Calculated properties

rSCAN predicts that Li2ClBr in Pmc2_1, orthorhombic (remark: doubtful: it includes the strain energy of another functional's geometry) has a formation enthalpy of -2.0 eV per atom.
PBE gives TaNbCN in P3m1 (2 + 2 superlattice) a D(E) averaged from about 0.4 eV below to about 0.4 eV above E_F of 0.377 states/eV per atom.
PBEsol predicts that intermetallic Mn2Fe2CoNi in P4mm, tetragonal ((2+2) SL) has a volume per atom of 11 Å^3/atom.
r2SCAN gives HfZrGeSiO8 in P2, monoclinic ((2+2) SL) a D_calc of 6.850 g/cc, an average nearest-neighbour interatomic distance of 1.783 Å, a length of lattice vector a of 4.795 Å, a b of 10.51 Å, a lattice parameter c of 4.796 Å and a conventional-cell β of 90.00 deg.
PBEsol gives In3AlPNSb2 in Pmm2, orthorhombic ((1+1) SL) a D(E) averaged from about 0.4 eV below to about 0.4 eV above E_F of 0.288 states/eV per atom.
PBEsol predicts that hafnium zirconium carbide (HfZr3C4) in Cmmm, orthorhombic has a volume per atom of 13 Å^3/atom.
PET-OMat-S (machine-learned potential) gives lead hafnium nitride (PbHfN2) in Ima2, orthorhombic a volume per atom of 18 Å^3/atom.
HSE06 gives SiGe in Pmma (2 + 2 superlattice) a computed band gap of 1.0 eV. As measured, Si0.5Ge0.5 (alloy, amorphous) has an optical gap of 1.45 eV (film, hydrogenated a-Si,Ge:H, about 50 at.% Ge, glow discharge, Tauc plot).
PET-OMat-S (machine-learned potential) predicts that intermetallic SrNaInHg in P4/nmm, tetragonal ((1+1) SL) has a volume per atom of 30 Å^3/atom.
MACE-MPA-0 (machine-learned potential) predicts that iron tungsten silicide (FeWSi2) in Amm2, orthorhombic has a formation enthalpy of -0.1 eV per atom.
r2SCAN+rVV10 gives a two-dimensional crystal of ZrNBr an electron affinity χ of 4.7 eV.
revPBE+D3(BJ) gives intermetallic SrGa2 in I4_1/amd, tetragonal (remark: doubtful: it includes the strain energy of another functional's geometry) a formation enthalpy of -0.5 eV per atom.
PET-OMat-S (machine-learned potential) predicts that Cd4TeSSe2 in P3m1 (1 + 1 superlattice) has a Debye temperature (elastic) of 182.0 K.
r2SCAN+D3(BJ) predicts that Zr2S2SeTe in Cm, monoclinic has a volume per atom of 26 Å^3/atom.
PBEsol predicts that manganese silver zinc carbide (Mn6AgZnC2) in P4/mmm, tetragonal has a volume per atom of 11 Å^3/atom.
PBE+D3(BJ) predicts that a sheet of CdF2 (two layers, parallel, F over Cd) has an ionization potential (IP) of 8.6 eV.